compound; symmetry; system; functional; remark; result
Al6Fe; Cmcm; Ni-for-Al substitution (Ni_Al) (site 3 of 3), 1 in 24; TM; doubtful: it includes the strain energy of another functional's geometry; substitution energy E_sub -0.17 eV
NbRh3Ti2 (110); P4/mmm; 6.2 Å film; r2SCAN+SOC; -; density of states N(E) averaged over approximately E_F ± 0.2 eV 0.786 states/eV per atom